GGA-PBE run on Ta3VO10 (Amm2), +0.75% biaxial strain in the (100) plane finished: computed band gap E_g = 1.81 eV
GFN1-xTB (tight binding) run on W3MoSe8 (Imm2), +0.5% biaxial strain in the (001) plane finished: hole effective mass m_h* harmonically averaged over directions = 1.155 mₑ
PET-OMat-S (machine-learned potential) run on ordered CoGe0.5Si0.5 (P2_1/m, #11) finished: enthalpy of formation = -0.35 eV per atom
DFT-LDA run on In2AlP3 (I-4m2) (remark: doubtful: it includes the strain energy of another functional's geometry) finished: enthalpy of formation = -0.34 eV per atom
r²SCAN run on SnPbCl4 (P2/m, #10) finished: CBM effective mass = 0.55 mₑ
GFN1-xTB (tight binding) run on zinc blende Si0.5Ge0.5 finished: speed of sound (longitudinal, polycrystalline) = 5.958 km/s, v_t (polycrystal) = 3.284 km/s, Debye temperature Θ_D from the average sound velocity = 382.4 K
SevenNet-0 (machine-learned potential) run on Ti2TaWCo8 (R3m, #160) finished: lowest optical-branch frequency at the BZ center (negative for an imaginary mode) = 47.88 1/cm
GFN1-xTB (tight binding) run on SnSi5C6 (Cm), -3% biaxial strain in the (001) plane, other dimensions held finished: hole effective mass m_h* harmonically averaged over directions = 0.789 mₑ, strain energy per atom = 34.62 meV atom⁻¹, average in-plane normal stress (+ tensile, − compressive) = -17.14 GPa